First-principles data

compound	symmetry	case	functional	work function [eV]
Rh4Pt5Zn	P4/mmm	(101) surface, 10.8 Å film	DFT-PBEsol	4.95